Simulation summary

[SevenNet-0+D3(BJ) (machine-learned potential)] monoclinic HfO2 (space group P21/c), (010) surface, 10.4 Å film: surface energy σ = 2.77 J m⁻²
[PBE+D3] Al2PAs (space group Cm), (010) surface, 9.9 Å film: conduction band minimum below the vacuum level = 4.43 eV